Relaxed structures from a DFT study of Cl on Te's site at the Te core of the 30° Shockley partial in ZnTe (F-43m)

They can include metastable forms and reference structures, such as a clean host or a free molecule. Learned potentials proposed many of the starting structures, and made any amorphous part.

The defect in the dipole's cell (ClTe287Zn288, charge +1), relaxed in r2SCAN:
576
Lattice="23.1802 -21.2111 1.0321 21.8721 21.2111 -1.1864 0 0 17.2967" pbc="T T T"
Te 11.877 10.103 -0.561
Zn 29.386 11.062 -0.526
Te 29.381 13.689 -0.477
Te 16.93 6.585 -0.385
Zn 26.926 7.527 -0.411
Te 19.41 10.125 -0.38
Te 26.905 10.162 -0.431
Zn 14.383 10.981 -0.45
Zn 21.905 11.017 -0.376
Te 14.412 13.653 -0.443
Te 21.919 13.665 -0.352
Zn 16.924 14.529 -0.365
Zn 24.414 14.566 -0.379
Zn 24.518 3.979 -0.263
Te 24.453 6.621 -0.348
Zn 19.424 7.472 -0.348
Te 24.428 17.21 -0.293
Zn 19.499 18.091 -0.261
Te 22.051 3.079 -0.238
Te 27.245 -0.453 -0.051
Zn 22.236 0.439 -0.067
Zn 29.674 0.508 -0.069
Zn 14.741 0.356 0.006
Zn 19.887 -3.094 0.094
Zn 27.435 -3.106 0.153
Te 30.059 -7.498 0.289
Te 32.582 -3.919 0.281
Zn 12.489 -3.044 0.348
Zn 32.567 -6.616 0.377
Zn 9.992 -6.648 0.584
Te 10.028 -4.034 0.7
Te 40.161 -4.021 0.743
Zn 35.121 -3.143 0.651
Zn 5.032 -3.072 0.864
Te 35.359 -0.45 0.943
Te 42.812 -0.461 0.906
Te 5.163 -0.431 0.955
Zn 2.714 0.469 1.044
Zn 40.353 0.452 0.957
Te 40.548 3.096 1.173
Zn 5.5 3.989 1.295
Zn 35.687 4.109 1.322
Te 35.672 6.721 1.389
Zn 33.168 0.737 1.537
Zn 8.107 7.461 1.489
Te 10.688 2.975 1.578
Te 33.179 3.296 1.592
Zn 30.652 7.587 1.607
Te 30.651 10.206 1.617
Zn 13.173 3.901 1.731
Te 13.153 6.571 1.68
Te 28.193 6.652 1.745
Te 15.649 10.117 1.724
Zn 25.649 11.041 1.74
Zn 28.138 14.59 1.702
Zn 28.227 4.021 1.821
Te 20.7 6.607 1.824
Zn 15.654 7.453 1.763
Zn 23.185 7.498 1.812
Te 23.163 10.143 1.784
Zn 18.15 10.999 1.778
Te 18.172 13.656 1.797
Te 25.653 13.681 1.77
Zn 20.675 14.547 1.817
Te 18.289 3.073 1.885
Te 25.784 3.087 1.908
Zn 20.769 3.96 1.908
Te 20.718 17.198 1.896
Zn 23.217 18.113 1.889
Zn 11.172 0.313 2.002
Te 23.508 -0.452 2.11
Te 30.972 -0.439 2.12
Zn 18.505 0.433 2.101
Zn 25.97 0.449 2.089
Te 16.053 -0.468 2.169
Te 26.143 -18.097 2.287
Zn 21.182 -17.208 2.308
Te 21.168 -3.975 2.264
Te 28.736 -3.972 2.341
Zn 16.174 -3.1 2.325
Zn 23.654 -3.097 2.261
Te 21.251 -14.564 2.384
Te 28.75 -14.568 2.41
Zn 23.759 -13.679 2.372
Te 23.778 -11.028 2.393
Zn 26.285 -10.157 2.416
Zn 18.786 -10.136 2.421
Te 18.753 -7.499 2.396
Te 26.274 -7.499 2.381
Zn 21.244 -6.618 2.355
Zn 28.78 -6.642 2.437
Zn 31.243 -3.12 2.391
Zn 16.308 -13.645 2.466
Te 31.303 -11.074 2.51
Te 16.29 -11.017 2.497
Zn 13.759 -6.644 2.513
Te 13.717 -4.026 2.464
Zn 33.81 -10.201 2.615
Te 33.824 -7.515 2.563
Zn 11.279 -10.142 2.666
Te 11.267 -7.522 2.706
Zn 36.343 -6.677 2.746
Te 36.394 -4.001 2.815
Zn 8.791 -3.084 2.91
Zn 38.93 -3.131 2.912
Te 6.296 -3.993 2.966
Te 8.856 -0.467 3.107
Te 39.087 -0.466 3.105
Zn 6.433 0.491 3.111
Zn 36.66 0.509 3.128
Zn 44.06 0.457 3.084
Te 1.467 -0.446 3.192
Zn 39.352 4.016 3.349
Te 6.771 3.114 3.45
Te 36.843 3.132 3.457
Zn 34.427 7.581 3.578
Zn 9.363 3.923 3.65
Te 9.353 6.589 3.677
Zn 31.884 4.132 3.775
Te 31.924 6.736 3.752
Zn 11.874 7.436 3.823
Te 11.883 10.118 3.768
Zn 29.386 11.071 3.793
Te 29.389 13.695 3.834
Te 14.511 3.05 3.945
Te 16.934 6.595 3.943
Zn 26.926 7.527 3.911
Te 19.411 10.13 3.945
Te 26.907 10.162 3.892
Zn 14.389 10.989 3.878
Zn 21.905 11.02 3.949
Te 14.416 13.659 3.884
Zn 24.412 14.57 3.944
Te 29.489 3.124 3.99
Zn 16.998 3.942 4.029
Te 24.453 6.621 3.976
Zn 19.428 7.478 3.979
Te 21.918 13.668 3.973
Zn 16.927 14.532 3.962
Te 24.456 17.212 4.023
Te 22.051 3.081 4.085
Zn 24.518 3.98 4.06
Zn 19.503 18.092 4.074
Te 12.358 -0.494 4.319
Te 19.781 -0.453 4.273
Te 27.242 -0.453 4.273
Zn 14.795 0.428 4.322
Zn 22.243 0.441 4.256
Zn 29.672 0.505 4.255
Te 24.938 -3.975 4.44
Zn 19.914 -3.093 4.425
Te 22.397 -18.107 4.462
Zn 24.915 -17.21 4.458
Te 24.995 -14.56 4.532
Te 22.505 -7.499 4.522
Zn 25.002 -6.628 4.531
Te 17.442 -3.988 4.482
Zn 27.432 -3.106 4.475
Te 17.52 -14.559 4.614
Zn 20.022 -13.671 4.554
Zn 27.515 -13.691 4.575
Te 20.027 -11.028 4.578
Te 27.539 -11.031 4.587
Zn 22.527 -10.147 4.553
Te 30.061 -7.507 4.616
Zn 17.5 -6.622 4.563
Te 32.582 -3.92 4.605
Zn 12.459 -3.099 4.618
Zn 30.059 -10.186 4.667
Zn 15.042 -10.148 4.673
Te 15.018 -7.523 4.66
Zn 32.566 -6.618 4.702
Te 12.54 -11.011 4.806
Zn 10.015 -6.646 4.894
Te 10.011 -4.034 5.006
Zn 35.12 -3.143 4.974
Te 40.164 -4.019 5.072
Zn 5.081 -3.082 5.153
Te 42.813 -0.461 5.237
Te 35.359 -0.45 5.266
Te 5.18 -0.439 5.258
Zn 40.354 0.453 5.284
Zn 10.055 0.311 5.43
Zn 2.731 0.466 5.359
Te 40.545 3.097 5.498
Zn 5.525 3.973 5.623
Zn 35.688 4.101 5.649
Te 35.675 6.712 5.72
Te 10.586 2.967 5.817
Zn 8.115 7.442 5.849
Zn 33.168 0.734 5.864
Te 33.179 3.293 5.918
Zn 30.652 7.586 5.929
Te 30.652 10.206 5.937
Te 13.128 6.518 6.005
Te 15.642 10.1 6.049
Zn 28.139 14.576 6.01
Zn 13.138 3.818 6.059
Zn 28.226 4.021 6.146
Te 20.703 6.608 6.148
Te 28.192 6.652 6.069
Zn 15.628 7.429 6.089
Zn 23.187 7.497 6.136
Te 23.162 10.141 6.108
Zn 18.144 10.991 6.104
Zn 25.648 11.037 6.062
Te 18.173 13.652 6.123
Te 25.652 13.675 6.092
Zn 20.676 14.547 6.143
Te 18.296 3.072 6.213
Te 25.784 3.088 6.232
Zn 20.774 3.961 6.234
Te 20.742 17.199 6.223
Zn 23.253 18.108 6.212
Te 23.509 -0.451 6.436
Te 30.971 -0.441 6.445
Zn 18.512 0.432 6.417
Zn 25.97 0.45 6.415
Te 16.062 -0.463 6.484
Te 26.157 -18.101 6.609
Zn 21.18 -17.208 6.634
Te 21.181 -3.976 6.597
Zn 16.173 -3.099 6.632
Zn 23.664 -3.096 6.589
Te 21.248 -14.563 6.708
Te 28.758 -14.581 6.74
Zn 23.756 -13.678 6.696
Te 23.775 -11.027 6.716
Zn 26.282 -10.156 6.741
Zn 18.79 -10.139 6.747
Te 18.76 -7.502 6.722
Te 26.272 -7.498 6.704
Zn 21.249 -6.619 6.681
Te 28.734 -3.971 6.664
Zn 31.242 -3.122 6.715
Zn 16.31 -13.651 6.792
Te 31.305 -11.085 6.847
Te 16.295 -11.024 6.821
Zn 13.763 -6.634 6.823
Zn 28.778 -6.641 6.758
Te 13.718 -4.018 6.768
Zn 33.807 -10.199 6.944
Te 33.823 -7.514 6.889
Zn 11.281 -10.148 6.988
Te 11.276 -7.529 7.025
Zn 36.342 -6.676 7.072
Te 36.391 -4.001 7.14
Zn 8.756 -3.052 7.163
Zn 38.926 -3.131 7.236
Te 6.29 -4.012 7.288
Te 39.085 -0.466 7.429
Zn 6.476 0.397 7.422
Zn 44.076 0.454 7.408
Te 1.487 -0.448 7.514
Zn 36.658 0.507 7.453
Te 8.87 -0.507 7.562
Zn 39.351 4.015 7.675
Te 6.756 3.055 7.784
Te 36.844 3.129 7.786
Zn 34.427 7.58 7.905
Zn 9.346 3.784 7.991
Te 9.362 6.5 8.02
Zn 31.884 4.134 8.1
Te 31.923 6.739 8.077
Zn 11.862 7.417 8.142
Te 11.878 10.102 8.089
Zn 29.388 11.065 8.112
Zn 26.926 7.527 8.235
Te 26.908 10.162 8.215
Zn 14.383 10.981 8.2
Te 14.413 13.653 8.207
Te 29.392 13.69 8.15
Te 14.494 3.008 8.271
Te 29.489 3.126 8.314
Zn 16.971 3.927 8.343
Te 16.93 6.585 8.264
Te 24.453 6.621 8.301
Zn 19.424 7.473 8.301
Te 19.412 10.127 8.27
Zn 21.908 11.02 8.273
Te 21.925 13.669 8.298
Zn 16.925 14.529 8.284
Zn 24.42 14.572 8.264
Te 22.052 3.081 8.412
Zn 24.519 3.98 8.385
Te 24.491 17.214 8.359
Zn 19.501 18.091 8.387
Te 12.342 -0.551 8.51
Te 19.775 -0.452 8.6
Te 27.245 -0.453 8.598
Zn 14.742 0.349 8.646
Zn 22.24 0.441 8.581
Zn 29.673 0.507 8.58
Zn 19.915 -3.092 8.749
Te 22.402 -18.109 8.784
Zn 24.921 -17.214 8.776
Te 22.506 -7.499 8.848
Te 17.441 -3.985 8.8
Te 24.942 -3.974 8.769
Zn 27.435 -3.107 8.802
Te 17.52 -14.56 8.941
Te 24.994 -14.563 8.854
Zn 20.022 -13.671 8.879
Zn 27.512 -13.695 8.895
Te 20.029 -11.029 8.905
Te 27.538 -11.033 8.91
Zn 22.528 -10.147 8.878
Te 30.058 -7.499 8.938
Zn 17.508 -6.62 8.886
Zn 25.003 -6.627 8.856
Te 32.581 -3.92 8.93
Zn 15.046 -10.153 8.994
Zn 30.053 -10.175 8.987
Te 15.027 -7.528 8.97
Zn 32.565 -6.617 9.027
Zn 12.502 -3.079 8.954
Te 12.542 -11.011 9.133
Zn 10.014 -6.651 9.195
Te 10.036 -4.045 9.276
Zn 35.119 -3.143 9.299
Te 40.163 -4.021 9.392
Zn 5.13 -3.087 9.492
Te 35.358 -0.451 9.592
Te 42.813 -0.462 9.554
Te 5.188 -0.444 9.6
Zn 40.354 0.452 9.605
Zn 2.736 0.459 9.692
Te 40.548 3.096 9.822
Zn 5.517 3.965 9.934
Zn 35.688 4.104 9.975
Te 35.675 6.715 10.048
Zn 8.107 7.454 10.139
Zn 33.168 0.735 10.19
Te 10.678 2.946 10.223
Te 33.179 3.294 10.243
Te 13.149 6.554 10.328
Zn 30.653 7.59 10.256
Te 30.652 10.213 10.263
Zn 28.146 14.575 10.319
Zn 13.164 3.88 10.374
Te 28.194 6.657 10.394
Zn 15.648 7.444 10.411
Te 15.648 10.11 10.373
Te 23.168 10.145 10.433
Zn 18.149 10.996 10.427
Zn 25.656 11.041 10.386
Te 18.174 13.654 10.446
Te 25.662 13.683 10.416
Te 18.286 3.07 10.533
Zn 28.228 4.024 10.471
Te 20.701 6.608 10.473
Zn 23.186 7.5 10.461
Zn 20.677 14.547 10.464
Te 20.73 17.198 10.539
Zn 23.233 18.109 10.517
Zn 11.134 0.278 10.622
Te 25.786 3.09 10.557
Zn 20.767 3.96 10.556
Zn 18.509 0.432 10.748
Zn 25.972 0.452 10.739
Te 16.058 -0.475 10.813
Te 23.51 -0.45 10.759
Te 30.971 -0.44 10.77
Te 26.153 -18.106 10.934
Te 21.177 -3.975 10.924
Zn 23.662 -3.095 10.915
Zn 21.183 -17.209 10.955
Te 21.25 -14.564 11.032
Zn 23.758 -13.679 11.019
Te 23.776 -11.028 11.041
Te 18.759 -7.501 11.048
Te 26.272 -7.499 11.029
Zn 21.249 -6.618 11.006
Te 28.736 -3.972 10.991
Zn 16.205 -3.102 10.968
Zn 31.242 -3.121 11.04
Te 28.754 -14.586 11.058
Zn 16.31 -13.648 11.117
Te 16.294 -11.021 11.149
Zn 26.283 -10.157 11.064
Zn 18.79 -10.139 11.072
Zn 13.798 -6.676 11.149
Zn 28.778 -6.642 11.085
Te 13.752 -4.062 11.065
Te 31.302 -11.079 11.16
Te 33.823 -7.518 11.212
Zn 11.283 -10.159 11.316
Zn 33.808 -10.204 11.264
Te 11.295 -7.529 11.32
Zn 36.341 -6.679 11.395
Te 36.392 -4.002 11.463
Zn 8.862 -3.139 11.453
Te 6.367 -4.009 11.644
Zn 38.927 -3.132 11.558
Zn 44.063 0.456 11.729
Te 8.873 -0.548 11.811
Te 39.087 -0.467 11.752
Te 1.471 -0.449 11.833
Zn 6.449 0.455 11.756
Zn 36.659 0.507 11.777
Zn 39.353 4.016 11.998
Te 6.783 3.083 12.096
Te 36.845 3.129 12.11
Zn 34.426 7.586 12.232
Zn 9.365 3.906 12.296
Te 9.353 6.573 12.326
Zn 31.885 4.135 12.424
Te 31.924 6.741 12.401
Te 11.881 10.11 12.415
Zn 29.412 11.104 12.44
Zn 11.873 7.427 12.47
Te 26.928 10.187 12.539
Zn 14.386 10.985 12.526
Te 14.414 13.655 12.531
Te 29.421 13.753 12.475
Te 14.497 3.021 12.594
Te 29.49 3.128 12.638
Te 16.928 6.582 12.591
Te 24.462 6.631 12.624
Zn 19.423 7.472 12.627
Zn 26.936 7.545 12.559
Te 19.411 10.125 12.593
Zn 21.906 11.018 12.597
Te 21.923 13.668 12.621
Zn 16.925 14.53 12.608
Zn 24.417 14.57 12.587
Te 22.054 3.085 12.733
Zn 16.988 3.926 12.676
Zn 24.521 3.988 12.708
Te 24.462 17.214 12.663
Zn 19.499 18.091 12.711
Te 19.782 -0.452 12.922
Te 27.244 -0.451 12.922
Zn 22.245 0.444 12.905
Zn 29.673 0.508 12.905
Te 12.349 -0.552 12.952
Zn 14.795 0.399 12.968
Te 22.4 -18.108 13.108
Zn 24.919 -17.212 13.098
Te 17.436 -3.99 13.141
Te 24.941 -3.974 13.094
Zn 19.912 -3.092 13.08
Zn 27.434 -3.105 13.125
Te 24.995 -14.562 13.177
Zn 20.023 -13.671 13.203
Zn 27.515 -13.694 13.215
Te 20.029 -11.028 13.229
Te 27.539 -11.034 13.232
Zn 22.528 -10.147 13.202
Te 22.506 -7.499 13.173
Zn 17.51 -6.624 13.215
Zn 25.003 -6.627 13.18
Zn 12.551 -3.137 13.196
Te 17.521 -14.559 13.266
Zn 15.048 -10.154 13.325
Zn 30.058 -10.188 13.314
Te 15.026 -7.527 13.316
Te 30.06 -7.508 13.263
Zn 32.565 -6.619 13.349
Cl 10.19 -4.186 13.313
Te 32.581 -3.921 13.253
Te 12.541 -11.001 13.463
Zn 10.061 -6.671 13.475
Zn 35.119 -3.144 13.622
Te 40.162 -4.021 13.716
Zn 5.076 -3.057 13.772
Te 35.358 -0.451 13.915
Te 42.812 -0.462 13.88
Te 5.177 -0.428 13.911
Zn 40.353 0.452 13.93
Zn 2.72 0.469 14.002
Zn 10.095 0.286 14.096
Te 40.547 3.096 14.146
Zn 5.523 3.972 14.256
Zn 35.689 4.104 14.298
Te 35.676 6.716 14.37
Zn 33.169 0.736 14.511
Te 10.586 2.946 14.468
Zn 8.115 7.439 14.494
Te 33.18 3.295 14.566
Zn 30.655 7.598 14.576
Te 30.653 10.223 14.587
Zn 13.142 3.808 14.713
Te 13.126 6.508 14.653
Te 28.196 6.661 14.717
Zn 15.626 7.423 14.737
Te 15.64 10.095 14.696
Zn 25.652 11.037 14.71
Te 25.656 13.678 14.738
Zn 28.15 14.552 14.677
Zn 28.228 4.027 14.793
Te 20.703 6.606 14.796
Zn 23.188 7.498 14.783
Te 23.165 10.142 14.756
Zn 18.142 10.988 14.751
Te 18.171 13.648 14.77
Zn 20.673 14.545 14.788
Zn 23.232 18.113 14.842
Te 18.292 3.067 14.861
Te 25.785 3.092 14.88
Zn 20.772 3.959 14.881
Te 20.728 17.197 14.862
Te 16.053 -0.466 15.137
Te 23.509 -0.449 15.085
Te 30.972 -0.439 15.093
Zn 18.51 0.427 15.065
Zn 25.971 0.453 15.064
Te 21.177 -3.976 15.25
Zn 23.661 -3.095 15.24
Te 26.156 -18.1 15.255
Zn 21.181 -17.208 15.279
Zn 23.757 -13.678 15.341
Zn 21.249 -6.619 15.332
Te 28.736 -3.97 15.313
Zn 16.122 -3.102 15.268
Te 21.25 -14.564 15.356
Te 28.757 -14.581 15.38
Zn 16.312 -13.648 15.442
Te 23.777 -11.027 15.364
Zn 26.283 -10.156 15.387
Zn 18.791 -10.138 15.398
Te 18.758 -7.501 15.377
Te 26.273 -7.498 15.352
Zn 28.778 -6.64 15.405
Te 13.639 -4.023 15.413
Zn 31.243 -3.121 15.364
Te 31.304 -11.088 15.494
Te 16.295 -11.021 15.477
Te 33.822 -7.516 15.536
Zn 13.772 -6.64 15.475
Zn 33.807 -10.201 15.59
Zn 11.27 -10.102 15.625
Te 11.256 -7.458 15.665
Zn 36.341 -6.677 15.719
Te 36.391 -4.002 15.787
Te 6.206 -4.023 15.945
Zn 38.926 -3.132 15.882
Te 39.085 -0.467 16.076
Zn 6.427 0.45 16.084
Zn 36.658 0.507 16.101
Zn 44.067 0.455 16.053
Te 1.479 -0.445 16.157
Zn 8.478 -2.881 16.308
Te 8.852 -0.391 16.254
Zn 39.352 4.015 16.323
Te 6.742 3.091 16.438
Te 36.845 3.13 16.433
Zn 34.423 7.601 16.546
Zn 9.349 3.786 16.646
Zn 31.884 4.139 16.746
Te 9.362 6.502 16.665
Te 31.923 6.745 16.722
Zn 11.862 7.419 16.788
Te 14.497 3.014 16.925
Te 29.49 3.129 16.961
Zn 16.976 3.929 16.993
Te 12.336 -0.528 17.16
Te 19.769 -0.452 17.248
Te 22.4 -18.108 17.431
Zn 24.918 -17.21 17.421
Te 17.402 -3.979 17.439
Te 24.942 -3.975 17.417
Te 24.993 -14.56 17.5
Zn 20.025 -13.672 17.527
Zn 27.511 -13.692 17.537
Zn 22.53 -10.148 17.527
Te 22.508 -7.5 17.498
Zn 17.495 -6.613 17.535
Zn 25.004 -6.628 17.504
Te 17.522 -14.56 17.59
Te 20.03 -11.029 17.554
Te 27.538 -11.031 17.555
Zn 30.054 -10.173 17.632
Zn 15.039 -10.14 17.644
Te 15.009 -7.512 17.633
Te 12.53 -10.984 17.767
